Calculated properties

gas-phase ion-pair formation e⁻ + La(OEt)3 → La(OEt)2⁺ + OEt⁻ + e⁻ by B2GP-PLYP-D3(BJ)//ωB97X-D3(BJ) (remark: not checked against measurements) → thermochemical threshold energy at 0 K 7.74 eV
amorphous In-Zn-O with In:Zn = 1:2, Zn atom (bonded to 5 O; 3.14 Å from the defect) at an O vacancy (charge 0; the missing O was bonded to 2 In and 2 Zn; nearest metals Zn at 1.5 Å, Zn at 1.6 Å, In at 2.3 Å, In at 2.6 Å and Zn at 2.9 Å) by HSE06 on r2SCAN geometries (remark: such values missed their lab check; a learned potential made the glass) → quadrupole coupling C_Q of ⁶⁷Zn 14.2 MHz